{"formula": "amorphous-phase TiSi2O6", "case": "one CO2 molecule, at rest in the lowest-energy site of one cell, centered 2.62 Å from the nearest atom of the pristine glass, shortest contact O–Ti 2.28 Å", "xc": "r²SCAN+rVV10", "remark": "a learned potential made the glass; bonds of the glass change; for the intact gas, which may also react with the glass; counted from a lower form of the glass", "7th highest harmonic frequency from the guest-only partial Hessian [cm-1]": 150, "8th highest harmonic frequency from the guest-only partial Hessian [cm-1]": 130, "9th highest harmonic frequency from the guest-only partial Hessian [cm-1]": 100}
{"formula": "amorphous Ga2O3", "case": "one N2 molecule, at one cell's lowest site, centred 2.56 Å from the nearest atom of the undisturbed glass, closest contact N to O 2.57 Å, at rest", "xc": "r²SCAN+rVV10", "remark": "a learned potential made the glass", "largest harmonic wavenumber of the guest species with the host immobilized [cm-1]": 2470, "2nd highest harmonic frequency of the guest (host atoms fixed) [cm-1]": 240, "rigid-host harmonic frequency ω of guest mode 3 (in descending order of frequency) [cm-1]": 190, "4th highest harmonic frequency from the guest-only partial Hessian [cm-1]": 170, "5th highest harmonic frequency from the guest-only partial Hessian [cm-1]": 130, "6th highest harmonic frequency from the guest-only partial Hessian [cm-1]": 100}
{"formula": "amorphous-phase GeS2", "case": "one Cl2 molecule, transition-state structure in one cell's limiting constriction, whose centre lies 1.77 Å from the nearest atom of the undistorted network, shortest contact 3.04 Å from guest Cl to host S", "xc": "r²SCAN+rVV10", "remark": "a learned potential made the glass; for the intact gas, which may also react with the glass; the gas reacts beyond the saddle; the barrier is only a lower bound for its path", "largest harmonic wavenumber of the guest species with the host immobilized [cm-1]": 500, "2nd highest harmonic frequency of the guest (host atoms fixed) [cm-1]": 150, "rigid-host harmonic frequency ω of guest mode 3 (in descending order of frequency) [cm-1]": 110, "4th highest harmonic frequency from the guest-only partial Hessian [cm-1]": 100, "5th highest harmonic frequency from the guest-only partial Hessian [cm-1]": 50}
{"formula": "amorphous-phase Y2O3", "case": "one H2 molecule, at one cell's bottleneck, in a ring of 3 Y and 3 O atoms, centred 1.81 Å from the nearest atom of the undisturbed glass, closest contact H to Y 2.10 Å, at the transition state", "xc": "r²SCAN+rVV10", "remark": "a learned potential made the glass; for the intact gas, which may also react with the glass", "largest harmonic wavenumber of the guest species with the host immobilized [cm-1]": 4030, "2nd highest harmonic frequency of the guest (host atoms fixed) [cm-1]": 1290, "rigid-host harmonic frequency ω of guest mode 3 (in descending order of frequency) [cm-1]": 1060, "4th highest harmonic frequency from the guest-only partial Hessian [cm-1]": 860, "5th highest harmonic frequency from the guest-only partial Hessian [cm-1]": 660}
{"formula": "borosilicate glass with four B to 15 Si (modelled as Si30B8O72)", "case": "one H2O molecule, at one cell's bottleneck, centred 2.09 Å from the nearest atom of the undisturbed glass, closest contact H to O 1.78 Å, at the transition state", "xc": "r²SCAN+rVV10", "remark": "the glass is a bond-switching model; what the saddle joins is unconfirmed; the barrier is only a lower bound for its path; a lower path may be missing", "7th highest harmonic frequency from the guest-only partial Hessian [cm-1]": 340, "8th highest harmonic frequency from the guest-only partial Hessian [cm-1]": 320}
{"formula": "amorphous-phase GeSe2", "case": "one NH3 molecule, transition-state structure in one cell's limiting constriction, whose centre lies 2.56 Å from the nearest atom of the undistorted network, shortest contact 2.45 Å from guest H to host Se", "xc": "r²SCAN+rVV10", "remark": "a learned potential made the glass; a lower path may be missing", "7th highest harmonic frequency from the guest-only partial Hessian [cm-1]": 530, "8th highest harmonic frequency from the guest-only partial Hessian [cm-1]": 480, "9th highest harmonic frequency from the guest-only partial Hessian [cm-1]": 260, "10th highest harmonic frequency from the guest-only partial Hessian [cm-1]": 230, "11th highest harmonic frequency from the guest-only partial Hessian [cm-1]": 170}